Sn₂ZnCdTe₄ (space group P3m1, #156), 2 + 2 superlattice | rev-vdW-DF2 | calculated band gap 0.0 eV